At the DFT-PBEsol level, a phosphorus atom occupying a nickel lattice site in MnP-type nickel monosilicide (remark: it may have changed its form; not checked against measurements) shows a change in defect formation energy at +2% biaxial strain in the (001) plane of -119 meV.
At the PBEsol + Boltzmann transport with a constant mean free path level, Sn7Cu2Ca6 (No. 12) (r2SCAN-relaxed structure, b < c < a) (remark: not checked against measurements) shows an orbital magnetoresistance with the field perpendicular to the current (three-axis average, field × mean free path = 100 T nm) of 3.7 %, an orbital magnetoresistance with the field perpendicular to the current (three-axis average, field × mean free path = 1000 T nm) of 88 %, an orbital magnetoresistance with field parallel to current (average of three axes, B times mean free path = 100 T nm) of 1.8 % and an orbital magnetoresistance with field parallel to current (average of three axes, B times mean free path = 1000 T nm) of 25 %.
According to hybrid DFT (HSE06), a C dangling bond (backed by three Si, a C adatom on the hollow site) near the interface of SiO2 on the polar faces of 4H-SiC (model 3) (d = 0.4 Å into a-SiO2 from interface 1, 4H-SiC(0001) Si face / a-SiO2) (remark: one site in one model) has a total spin moment in charge state -1 of 0.00 μB, a shortest bond length of the C atom, to Si, charge state -1 of 1.877 Å and an IAO charge of the C atom, charge state -1 of -1.00 e.
According to r²SCAN on r²SCAN+rVV10 geometries, a Si atom (in C3H9Si; bonded to 3 C, and to O of the surface) of reacted SiMe3(OMe) (split into C3H9Si (on O) and CH3O (on Mo)) on Mo(110), with half a layer of O in threefold hollows (2×1) (coverage 0.89 per nm²) (remark: other products may be lower) has a net Bader charge of the silicon atom in the ground state of 2.88 e, a final-state Bader charge of Si, including the core-hole charge of 2.19 e and an extra electrons in the adsorbate's Bader volumes with the core hole relative to the ground state (overestimate of charge transfer) of 0.43.
According to HSE06 on r²SCAN geometries, an O atom (bonded to 1 In and 2 Ga; 3.89 Å from the defect) at an O vacancy (charge +2; the missing O was bonded to 2 Ga and 1 Zn; nearest metals Zn at 2.0 Å, Ga at 2.2 Å, Ga at 2.3 Å, Ga at 2.5 Å and Ga at 3.3 Å) in non-crystalline In–Ga–Zn oxide with [In]:[Ga]:[Zn] = 2:1:1 (remark: such values missed their lab check; a learned potential made the glass; the sign means little, as η is near 1) has a NQCC C_Q for ¹⁷O of 5.11 MHz.
At the harmonic transition-state theory on r²SCAN+rVV10//rev-vdW-DF2 level, formation of cyclo[C(C)CHCHCHCH]* and O* from cyclo[C(CO)CHCHCHCH]* on the Rh(211) facet (remark: the same calculation in rev-vdW-DF2 missed its lab check on barriers; the slab's lower magnetic state isn't used) shows a log10 k_fwd (s⁻¹) at 200 °C of 4.2, a log10 k_fwd (s⁻¹) at 300 °C of 5.7, a log10 k_fwd (s⁻¹) at 400 °C of 6.7, a log10 of the reverse rate constant in s⁻¹ at 300 °C, per site at unit coverages of 3.7 and a log10 of the reactive sticking coefficient at 300 °C of 0.0.
According to PBE0-D3(BJ)/SMD//B3LYP-D4, the aqueous cleavage of the Ge-H bond of GeH(SiH3)F-H (a cluster model of SiGe) by OH⁻ (3 further explicit waters, etchant at 1 mol/L, associative path) (remark: this method missed its lab check; in ωB97M-V/SMD it lies below a neighboring minimum, so is no barrier from that side) has a free energy of the H-transfer transition state TS3 relative to the isolated reactants at 25 °C of 83.5 kJ mol⁻¹.
At the r²SCAN ΔSCF on HSE06 geometries level, the mean line of the regular In atoms inside the In0.5Ga0.5P in a stack of pseudomorphic In0.5Ga0.5P on GaAs(001) (remark: one small model of the interface; the alloy is an ordered stand-in) shows an In 3d binding energy measured from the GaAs valence-band maximum minus that of gaseous InCl3 measured from the vacuum level of -9.21 eV.
According to binary-encounter-Bethe (BEB) theory on Hartree-Fock orbitals with an ωB97M-V threshold, gaseous GaH(NEtMe) (name: (ethylmethylamido)hydridogallium) (remark: not checked against measurements) has a Maxwellian electron-impact ionization rate coefficient at Te = 2 eV of 6.2e-16 m³/s, a Maxwellian electron-impact ionization rate coefficient at Te = 3 eV of 3.8e-15 m³/s, a Maxwellian electron-impact ionization rate coefficient at Te = 5 eV of 2.1e-14 m³/s and a Maxwellian electron-impact ionization rate coefficient at Te = 10 eV of 9.9e-14 m³/s.
According to r²SCAN+rVV10, individual Sn atom on free-standing graphene with a pore-6 defect (six atoms of one ring removed), its 6 edge atoms each decorated with a single H (transition state for permeation through the layer) has a vertical distance from the sheet midplane of 0.00 Å, a net Bader charge of Sn of 0.78 e, a Hirshfeld moment on Sn of 0.00 μB, a M_tot of 0 μB, a distance of closest approach between Sn and C atoms of 2.25 Å and a structural deformation energy of the sheet of 2.84 eV.
According to PBEsol at r²SCAN's lattice, the vacancy-nitrogen pair (V_La–N_O) in rhombohedral perovskite lanthanum aluminate (charge +2, C1 symmetry, local vibrational mode: the 2nd highest of 3 found about its light atoms, an asymmetric O-N-O stretch) (remark: its lab check passed, but had no case like this; the structure may be metastable in r2SCAN; further local modes may be missing) has a ν_harm of 1082 cm⁻¹.
According to r²SCAN-D4/SMD//B3LYP-D4 with no outer waters and a literature proton hydration energy, the aqueous half-reaction [SnF(H2O)5]³⁺ + 2 e⁻ ⇌ [SnF(H2O)3]⁺ + 2 H2O (remark: the same calculation in ωB97M-V/SMD missed its lab check; the method's mean absolute error on like measurements is 0.26 V) has an E° vs SHE of 1.01 V.
According to DFT (LDA), P21/c HfO2 (epitaxial constraint: polar phase (011), biaxial strain -1%, orientation chosen by lowest energy for this phase) (remark: not checked against measurements) has a pseudocubic short-axis length of 5.057 Å, a length of the middle pseudocubic axis of 5.131 Å and a longest pseudocubic lattice constant of 5.323 Å.
According to ωB97M-V/SMD//B3LYP-D4, the first transition state in the aqueous cleavage of the Sn-O bond of Sn(OH)3-OZn(OH)(H2O)2 (a cluster model of an oxide of In, Ga, Zn or Sn, such as IGZO or ITO) by HF with H3O⁺ (3 further explicit waters, etchant at 1 mol/L, its parts already together, a path on which the metal first binds the new group; at this point: Sn-F forms) has a Sn–O(leaving group) Wiberg bond index of 0.58, a net atomic charge of the tin centre from intrinsic atomic orbitals of 1.97 e, a leaving-oxygen IAO charge of -0.96 e and a Sn-F Wiberg bond order (forming bond) of 0.07.
At the hybrid DFT (HSE06) level, a dangling bond on an N atom bonded to two Ga and one Al, near Si3N4/polar-Al0.25Ga0.75N interfaces (1.0 Å into the Al0.25Ga0.75N from interface 2, the N face, (000-1), of Al0.25Ga0.75N against Si3N4, total charge 0, reaction: N-H + H′2 → N-H′ + HH′) (remark: one path at one site in one model; an end point may not be fully relaxed; the path dips below its end; not checked against measurements) shows a final-state energy relative to the isolated neutral passivated site and gas-phase H2 of 0.88 eV.
According to ωB97X-D3(BJ), the product complex of the gas-phase ligand exchange Ni(CH2CHCH2)2 + Si2H6 → NiH(CH2CHCH2) + CH2CHCH2SiH2SiH3 (singlet) has a separation of the silicon and carbon atoms between which the reaction forms a bond of 1.90 Å and a Si-C Mayer bond order (bond formed by the reaction) of 1.01.